DFT results

GFN1-xTB (tight binding) predicts that a substitutional selenium impurity at the sulfur site (site 1 of 8) in TaW₂MoS₈ (space group Cm) (site fraction 1/32) has a density of electronic states g(E) within roughly 0.4 eV on either side of the Fermi level of 0.362 states/eV per atom.
HSE06 predicts that a (111) slab of Fe (space group Fm3̄m) (slab thickness = 5.9 Å) (remark: doubtful: it includes the strain energy of another functional's geometry) has a specific surface energy of 3.48 J/m2. Experiment gives Fe (δ, Im-3m) a mean surface energy of 2.22 J/m² (high temperature, near melting point).
LDA predicts that a (100) slab of BaIrPdIn₂ (space group P4/nmm) (slab thickness = 4.7 Å) (remark: doubtful: it includes the strain energy of another functional's geometry) has a specific surface energy of 0.90 J/m2.
r2SCAN gives a substitutional arsenic impurity at the phosphorus site (next to 4 Sc, 4 Ti and 1 Zr) in ScZrTi₂P₂ (space group I4mm) (site fraction 1/10) a density of electronic states g(E) within roughly 0.4 eV on either side of the Fermi level of 0.701 states/eV per atom.
PET-OMat-S (machine-learned potential) predicts that a (101̄0) slab of Nb₂Cu₃Al (space group P6₃/mmc) (slab thickness = 8.5 Å) has a specific surface energy of 1.95 J/m2.
r2SCAN gives the neutral strontium vacancy in LiSr₂RuO₆ (space group Fm3̄m) (simulation box of 40 atoms) a density of electronic states g(E) within roughly 0.4 eV on either side of the Fermi level of 0.395 states/eV per atom.
MS-PBEl gives Al₄Si₂SeS (space group I4̄) an effective mass of electrons of 0.41 m_e.
LDA gives a (001) slab of Cu₆Zn₅Ge (space group P2/m) (slab thickness = 6.4 Å) (remark: doubtful) a density of electronic states g(E) within roughly 0.2 eV on either side of the Fermi level of 0.321 states/eV per atom.